First-principles data

RuRh2Co2 intermetallic in P3m1
functional: r2SCAN meta-GGA
density of states within about 0.4 eV of the Fermi level: 1.105 states/eV per atom
spin polarisation near the Fermi level: -13.22 %
largest spin moment on one atom: 1.980 μB

barium calcium rhenium oxide Ba2CaReO6 in Fm-3m
functional: OFR2
density of states within about 0.4 eV of the Fermi level: 0.480 states/eV per atom

CoAu5In2 in Pm
functional: HSE06 hybrid DFT
density of states within about 0.4 eV of the Fermi level: 0.254 states/eV per atom
spin polarisation near the Fermi level: -2.14 %
largest spin moment on one atom: 1.998 μB

titanium cobalt nickel silicide TiCoNi2Si2 in P21/m
functional: r2SCAN-L
density of states within about 0.4 eV of the Fermi level: 0.675 states/eV per atom

CaMg5La2 intermetallic in C2/m, neutral V_La, 32 atoms per supercell
functional: HSE06 hybrid DFT
density of states within about 0.4 eV of the Fermi level: 0.668 states/eV per atom

tantalum molybdenum aluminum nitride Ta2MoAlN2 in P4/nmm
functional: DFT (PBEsol)
density of states within about 0.4 eV of the Fermi level: 0.317 states/eV per atom

Sr3Pt4Zn4 in I-43m, Ba substituting for Sr, 16.7% Ba
functional: r2SCAN+SOC
density of states within about 0.4 eV of the Fermi level: 0.355 states/eV per atom

Fe2Pt3 intermetallic in Fdd2, neutral Fe_Pt (site 1 of 2), 30 atoms per supercell
functional: DFT (PBEsol)
density of states within about 0.4 eV of the Fermi level: 0.882 states/eV per atom
spin polarisation near the Fermi level: -42.69 %
net spin moment of the cell: 44.58 μB
largest spin moment on one atom: 3.034 μB

Sr3Ag2 intermetallic in R-3, neutral Ag_Sr (4-fold site), 30 atoms per supercell
functional: HSE06 hybrid DFT
density of states within about 0.4 eV of the Fermi level: 0.584 states/eV per atom

Ba4Pb2Bi5 intermetallic in P2/m
functional: WC
density of states within about 0.4 eV of the Fermi level: 0.518 states/eV per atom

Y4AuAg3 in P4/mmm, neutral Au interstitial, 32-atom cell
functional: DFT (PBEsol)
density of states within about 0.4 eV of the Fermi level: 0.703 states/eV per atom

ZrNbIr10 intermetallic in C2/m
functional: r2SCAN meta-GGA
density of states within about 0.4 eV of the Fermi level: 0.718 states/eV per atom
shear modulus (Hill average): 193.5 GPa
Young's modulus (Hill average): 484.2 GPa
energy of mixing from NbIr5 and ZrIr5 in the Cmmm structure: 2.303 meV/atom
Poisson's ratio (Hill average): 0.252
longitudinal speed of sound in a polycrystal: 5.455 km/s

TiMoCN in P3, neutral V_C, 36 atoms per supercell
functional: DFT (PBEsol)
density of states within about 0.4 eV of the Fermi level: 0.407 states/eV per atom

zirconium copper phosphide Zr2Cu2P3 in P-1, O_P (next to 4 Cu and 3 Zr), 1/12 substitution
functional: HSE06 hybrid DFT
density of states within about 0.4 eV of the Fermi level: 0.271 states/eV per atom

Sc2Ru3Ni intermetallic in R-3m, Mn_Sc, 1/8 substitution
functional: r2SCAN+rVV10
density of states within about 0.4 eV of the Fermi level: 0.766 states/eV per atom
spin polarisation near the Fermi level: 2.30 %
net spin moment of the cell: 4.834 μB
largest spin moment on one atom: 4.239 μB

strontium cobalt rhodium phosphide SrCo3Rh2P2 in Cm
functional: HSE06 hybrid DFT
density of states within about 0.4 eV of the Fermi level: 0.396 states/eV per atom
energy of mixing from SrRh5P2 and SrCo5P2 in the Immm structure: -1.877 meV/atom

barium titanium oxide Ba2Ti5O9 in P4/mmm, neutral V_O (site 3 of 4), 32 atoms per supercell
functional: DFT (PBEsol)
density of states within about 0.4 eV of the Fermi level: 0.367 states/eV per atom

calcium iridium silver carbide Ca2IrAgC in P4/mmm
functional: vdW-DF2
density of states within about 0.4 eV of the Fermi level: 0.359 states/eV per atom

yttrium oxide Y4O in Pm-3m, Cl_O, 1/8 substitution
functional: HSE06 hybrid DFT
density of states within about 0.4 eV of the Fermi level: 1.024 states/eV per atom

Ca2Pt4CuSi3 in P-4m2, neutral Ca-on-Si antisite (4-fold site), 30-atom cell
functional: DFT (PBEsol)
density of states within about 0.4 eV of the Fermi level: 0.465 states/eV per atom

copper silicide Cu3Si in Pmmn, neutral V_Cu (site 2 of 2), 32 atoms per supercell
functional: HSE06 hybrid DFT
density of states within about 0.4 eV of the Fermi level: 0.229 states/eV per atom

PdCuAl2 intermetallic in P4/mmm
functional: r2SCAN meta-GGA
density of states within about 0.4 eV of the Fermi level: 0.195 states/eV per atom

strontium platinum aluminum germanide Sr2Pt4AlGe3 in P-4m2, In_Ge (4-fold site), 1/12 substitution
functional: HSE06 hybrid DFT
density of states within about 0.4 eV of the Fermi level: 0.429 states/eV per atom

CsRbHgF6 in P3m1
functional: optB86b-vdW
remark: doubtful: the average over energy may be far from the value at the Fermi level itself, and can even change the other way
density of states within about 0.4 eV of the Fermi level: 0.602 states/eV per atom